Formula; Case; Method; Remark; Oxygen 1s core-level binding energy minus its mean value in the film without defects [eV]
amorphous InGaZnO4 cooled from the melt at 3 K/ps; "O atom (neighbours Ga at 1.81 Å (which has 4 O), Ga at 1.89 Å (6 O), In at 2.22 Å (6 O); 2.7 Å from the defect) at interstitial H (charge -1; as H on metal; nearest metals Zn at 1.6 Å, Ga at 2.0 Å, Zn at 2.2 Å, Zn at 2.8 Å and Ga at 2.9 Å)"; HSE06 ΔSCF on r2SCAN geometries; "not checked against measurements; a learned potential made the glass; usually not the lowest form at this charge; without the cell's charged background, about 0.2 eV higher per unit of positive charge"; -0.26